Computed values

| Formula | Symmetry | System | Theory | Remark | Result |
|---|---|---|---|---|---|
| gaseous PtMe3 | - | name: trimethylplatinum | G0W0@ωB97X-D3(BJ)//ωB97X-D3(BJ) | not checked against measurements | binding energy of occupied level 1 (counted from the highest, with levels of like energy grouped) 7.5 eV; binding energy of occupied level 2 (counted from the highest, with levels of like energy grouped) 8.9 eV; binding energy of occupied level 3 (counted from the highest, with levels of like energy grouped) 9.2 eV; binding energy of occupied level 4 (counted from the highest, with levels of like energy grouped) 9.3 eV; binding energy of occupied level 5 (counted from the highest, with levels of like energy grouped) 9.6 eV; binding energy of occupied level 6 (counted from the highest, with levels of like energy grouped) 10.2 eV |
| wurtzite ZnO with In on 8.33% of the cation sites and compensating vacancies on 4.17% of the cation sites | - | stress-free, one quasi-random Zn42In4O48 cell, single domain | DFT (PBEsol) | not checked against measurements; the gap is narrow, which makes responses unsure | piezoelectric constant e33 2.23 C/m²; piezoelectric constant e31 -0.52 C/m²; piezoelectric constant e15 -0.43 C/m²; piezoelectric constant e31,f of a clamped film -1.95 C/m² |
| splitting of CH3NCH2* into CH3N* + CH2* on the mixed cobalt/silicon-terminated CoSi2(110) surface | - | - | r²SCAN+rVV10//rev-vdW-DF2 | not checked against measurements | reaction energy (each species adsorbed separately) -0.89 eV |
| pristine Rh(111) slab | - | band of the antisymmetric C-H stretch of CH3 bonded to C (one mode per cell) at the reacting site before the step Et* + H* → C2H6 (earlier: C2H6 dissociates at a bond to H), 1.0 nm² cell | rev-vdW-DF2 | - | mean length of the stretching bonds 1.101 Å |
| MoSi2(110) surface step MoO2I(a) → MoO2(a) + I(a) (tetragonal phase, Mo/Si-terminated) | - | - | optB88-vdW//rev-vdW-DF2 | the same calculation in rev-vdW-DF2 missed its lab check; the saddle has no imaginary mode on a rigid slab | activation barrier from the adsorbed reactant 0.48 eV |
| germanium on the gallium site with added hydrogen near the interface of a-HfO2 on a-InGaZnO4 | - | 2.9 Å into the amorphous InGaZnO4 from interface 1 | HISS | one site in one model; one charge is only metastable; the glass itself may hold the carrier; includes a wider rearrangement of the stack; the same calculation in HSE06 missed its lab check | transition level above valence band of amorphous InGaZnO4 (+2/+1) 3.91 eV |
| tetragonal (P42/nmc) HfO2:In with In at a cation-site fraction of 6.25% and compensating V_O at an O-site fraction of 1.56% | - | clamped to the polar phase's (001) plane at -2% biaxial strain, in its own lowest orientation, one quasi-random Hf30In2O63 cell | HSE06 on r²SCAN+rVV10 geometries | the same calculation in r2SCAN+rVV10 missed its lab check; the tetragonal cell is distorted, and is tetragonal only on average | energy relative to the polar Pca21 film 38.1 meV per formula unit |
| fluorinated bixbyite Y2O3(111) surface (3.1 bridging F/nm²) | - | F atom (in C5HF6O2; bonded to C; 1.6 Å above the adsorbate-free surface's top heavy atom; one of 2 alike) of reacted hexafluoroacetylacetone (enol) (split into C5HF6O2 (on Y) and H (on O)), coverage 0.52 per nm² | HSE06 ΔSCF on r²SCAN+rVV10 geometries | not checked against measurements; other products may be lower | core-level F 1s binding-energy shift (relative to F bonded to C in gaseous Hhfac, F-C 1.35 Å) -0.84 eV |
| o-HfO2 | Pca21 | nearest-neighbor C_O–Si_Hf pair, charge +2, at a 4-fold site of O, C1 symmetry, local vibrational mode: the 2nd highest of 3 | r2SCAN meta-GGA | its lab check passed, but had no case like this; the structure may be metastable in r2SCAN | isotope shift of the harmonic wavenumber (¹³C in place of ¹²C at the defect's C) -4.5 cm-1; isotope shift of the harmonic wavenumber (³⁰Si in place of ²⁸Si at the defect's Si) -10.5 cm-1; isotope shift of the harmonic wavenumber (¹⁸O in place of ¹⁶O at an O 1.64 Å from the defect's Si) -18.5 cm-1 |
| pristine (110) facet of Ta | - | ordered monolayer of the phosphonic acid C12H11O3P (R-PO(OH)2 → RPO3H* + ½ H2, R = biphenyl-4-yl), 4.35 molecules per nm², 2 per cell | optB88-vdW on rev-vdW-DF2 geometries | this kind of calculation missed its lab check; such changes were mostly too negative; noisy by about 0.05 eV | change in work function on coating -2.46 eV |
| α-cristobalite SiO2(101) surface with 4.9 single silanol groups per nm² | - | Sb atom (in C4H12N2Sb; bonded to 2 N, and to O of the surface) of the adsorbed product of the step O-H* + Sb(NMe2)3 → O-Sb(NMe2)2* + HNMe2, coverage 0.61 per nm² | r²SCAN on r²SCAN+rVV10 geometries | the product may have lower forms | Bader charge of Sb (ground state) 1.72 e |
| metathesis reaction PtHCl(CO)2 + SiH4 → PtH2(CO)2 + SiH3Cl in the gas phase | - | - | PW6B95-D3(BJ)//ωB97X-D3(BJ) | not checked against measurements | transition-state enthalpy at 298 K (relative to the separated reactants, singlet path, step 2 of 2) 71.2 kJ/mol |
| antipolar orthorhombic (Pbca) ZrO2 with Se on 6.25% of the anion sites | - | stress-free, Zr32O60Se4 cell | DFT-LDA | not checked against measurements | shortest edge of the pseudocubic cell 5.065 Å; middle edge of the pseudocubic cell 5.095 Å; longest edge of the pseudocubic cell 5.304 Å |
| indium zinc oxide (amorphous, 1 In per 1 Zn) | - | Zn atom (bonded to 4 O at 1.95 to 2.07 Å) (the lower in coupling of 2 such), defect-free, quenched sample 5 | HSE06 on r²SCAN geometries | such values missed their lab check; a learned potential made the glass | quadrupole coupling C_Q of ⁶⁷Zn -23.7 MHz |
| zinc-blende AlP | F-43m | Ni_i, neutral, 1e20 defects/cm³ | PBEsol (partly with r²SCAN force constants) + T-matrix and Boltzmann transport | the same calculation in r2SCAN missed its lab check | mean phonon-defect scattering rate (1 THz) 0.48 ns⁻¹; mean phonon-defect scattering rate (1.5 THz) 18 ns⁻¹; mean phonon-defect scattering rate (2 THz) 130 ns⁻¹; mean phonon-defect scattering rate (3 THz) 42 ns⁻¹; mean phonon-defect scattering rate (4 THz) 80 ns⁻¹; mean phonon-defect scattering rate (6 THz) 48 ns⁻¹ |
| metathesis reaction MoOF4 + SiCl4 → MoOClF3 + SiCl3F in the gas phase | - | - | PBE0-D3(BJ)//ωB97X-D3(BJ) | not checked against measurements; part of the path wasn't followed, so the barrier may be higher | transition-state enthalpy at 298 K (relative to the separated reactants, singlet path) 74.4 kJ/mol |
| O vacancy in amorphous In–W–O with a cation ratio In:W of 5:1 | - | mean over sites | DD-PBE0 | a learned potential made the glass; not checked against measurements; single trapped electrons weren't searched, and may be lower in hybrids; leaves out sites that trap nothing; at some sites another trap is over 1 eV lower | transition level below conduction band (+2/0) 0.31 eV; transition level below conduction band (+2/0, after any downhill hop at each charge) 0.14 eV; transition level below conduction band (+2/0, with both charges kept at one site) 0.61 eV |
| bare Cu2O(111) | - | surface Cu atom (bonded to O, and to O of the adsorbate; 0.6 Å below the adsorbate-free surface's top heavy atom) beside reacted MeSO3H (split into CH3O3S (on Cu) and H (on O)), coverage 0.81 per nm² | r²SCAN ΔSCF on r²SCAN+rVV10 geometries | its lab check passed, but had no case like this; another termination may be more stable; the surface is metastable, as it has a lower form; includes a rearrangement of the slab; its calibration, in a metal, may not carry over; other products may be lower; less sure for a transition metal in a compound | core-level Cu 2p3/2 binding energy (from the vacuum level of the adsorbate-free surface, calibrated to one measured line) 937.61 eV |
| O2 adsorbed on Ir(211) precovered with 9.1 O per nm² | - | 1.09 nm² cell | r²SCAN+rVV10//rev-vdW-DF2 | the same calculation in rev-vdW-DF2 missed its lab check on clean surfaces; the layer rearranges into a higher form than its reference, and a lower one may exist; the layer has a lower arrangement that the search missed; the search may have missed a lower arrangement of the layer | adsorption energy (negative if bound) -1.21 eV |
| pristine cobalt (0001) substrate | - | I atom (bonded to 3 Co of the surface) of reacted HI (split into I (on Co) and H (on Co)), coverage 1.19 per nm² | r²SCAN+rVV10 | other products may be lower | shortest bond length I-Co (to the surface) 2.62 Å; longest bond length I-Co (to the surface) 2.63 Å; height above the adsorbate-free surface's top heavy atom 2.2 Å |
| amorphous indium gallium zinc oxide with an atomic ratio of In:Ga:Zn = 3:1:1 | - | O atom (bonded to 4 In at 2.17 to 2.27 Å), defect-free, quenched sample 6 | r2SCAN meta-GGA | such values missed their lab check; a learned potential made the glass | quadrupole coupling C_Q of ¹⁷O -2.30 MHz; field-gradient asymmetry η 0.59 |
| OH/H-terminated Si(100)-(2×1) (one of each per dimer, all OH on the same side of the dimer row) | - | S atom (in Cl2S, which has no bond to the surface; bonded to 2 Cl) of reacted SOCl2 (split into Cl2S (with no bond to the surface) and O (on Si)), coverage 0.85 per nm² | HSE06 ΔSCF on r²SCAN+rVV10 geometries | its lab check passed, but had no case like this; the surface is metastable, as it has a lower form; other products may be lower; less sure, as electrons probably drifted into a level that the hole pulls down; a charge-transfer final state, so the main line may lie higher | core-level S 2p3/2 binding energy (from the vacuum level of the adsorbate-free surface, calibrated to one measured line) 169.21 eV |
| bilayer of α-In2Se3-type In2S3, upper layer fourfold side up and lower layer fourfold side down, sliding from AbBcA BaCcB to AbBcA CbAaC stacking | - | at -4% biaxial strain, sites lettered from the bottom, anions in capitals | optB86b-vdW | not checked against measurements; a layer's own planes slip at some shifts, so it may keep its form only by symmetry; this method probably binds layers somewhat too strongly | interlayer binding energy 20.06 meV/Å² |
| bare p(2x2) Ge(100) slab with buckled Ge–Ge dimers | - | band of the Ge-Cl stretch of Cl bonded to Ge (2 modes per cell) at the reacting site after the step MoO2Cl* → MoO2* + Cl* (earlier: MoO2Cl2 dissociates at its bond to Cl), 1.3 nm² cell | DFT (PBEsol) | the product may have lower forms | mean length of the stretching bonds 2.183 Å |